Q: What does DFT-PBEsol give for HfTi8 in Amm2 (+2% biaxial strain in the (001) plane)?
A: The maximum distance from Hf to its first-shell neighbors is 3.055 Å and the out-of-plane strain ε⊥ for the (001) orientation is -1.366 %.

Task: estimate the DFT-PBE result for NbHfSi₂O₈ in P2, #3 (uniaxial strain ε = -1.2% along [100]).
Answer: maximum distance from Hf to its first-shell neighbors 2.094 Å and mean transverse normal strain 0.307 %

Task: estimate the DFT-PBEsol result for ordered Hf₀.₅Ti₀.₅O₂ in C2/m, #12 (+2.4% biaxial strain parallel to (001)).
Answer: maximum distance from Hf to its first-shell neighbors 2.163 Å and out-of-plane strain ε⊥ for the (001) orientation -2.109 %

Task: estimate the PBE+D3(BJ) result for ordered Hf₀.₇₅Zr₀.₂₅S₁.₅Se₀.₅ in Cm, #8 (-1.2% biaxial strain parallel to (100)).
Answer: maximum distance from Hf to its first-shell neighbors 2.647 Å and out-of-plane strain ε⊥ for the (100) orientation 0.454 %

Q: What does DFT-PBE give for SnHfS₄ in Cmmm, #65 (-2% biaxial strain parallel to (001))?
A: The maximum distance from Hf to its first-shell neighbors is 2.533 Å and the out-of-plane strain ε⊥ for the (001) orientation is 1.707 %.

Q: What does DFT-PBE give for ordered Hf₀.₆Zr₀.₄N in C2/m, #12 (uniaxial strain ε = -2.4% along [001])?
A: The maximum distance from Hf to its first-shell neighbors is 2.288 Å and the mean transverse normal strain is 0.545 %.

Q: What does DFT-PBE give for monoclinic HfO₂ in P2₁/c, #14 (-1.5% biaxial strain parallel to (100))?
A: The maximum distance from Hf to its first-shell neighbors is 2.244 Å and the out-of-plane strain ε⊥ for the (100) orientation is 1.105 %.

Q: What does DFT (r2SCAN) give for Hf3ZrO8 in Cmmm (at 10 GPa)?
A: The maximum distance from Hf to its first-shell neighbors is 2.163 Å and the relative volume change is -3.353 %.